{"compound": "(001) rocksalt TiN surface", "system": "slab thickness = 10.6 Å", "method": "GGA-PBE", "work function [eV]": 2.9, "measured": "TiN (Fm-3m): work function = 3.74 eV"}
{"compound": "Ni8CoFe3", "space_group": "No. 10", "method": "r²SCAN", "density of states N(E) averaged over approximately EF ± 0.4 eV [states/eV per atom]": 0.526, "spin polarisation in the vicinity of the Fermi level [%]": -47.02, "maximum local spin moment [μ_B]": 3.087}
{"compound": "Sn4Se3S5", "space_group": "No. 8", "system": "free-standing 2D crystal, 1-layer-thick film", "method": "PBE+D3(BJ)", "remark": "doubtful", "ionization potential (IP) [eV]": 6.3}
{"compound": "GeCrTe3", "space_group": "No. 148", "system": "free-standing 2D crystal, 1-layer-thick film", "method": "r2SCAN+D3(BJ)", "energy of cleavage [J/m^2]": 0.3}